First-principles data

With ωB97X-D3(BJ), we obtain for the gas-phase protolysis YCp3 + HCl → YCp2Cl + CpH a length of the new yttrium–chlorine bond in the first reaction product of 2.50 Å, a Mayer bond order (MBO) of the newly formed Y–Cl bond in the first product of 0.95, a q_Hirshfeld(Y) in product 1 of 0.59 e, an interatomic distance R(H-C) of the newly created bond in the second product of 1.11 Å and a H-C Mayer BO (bond formed, product 2) of 0.92.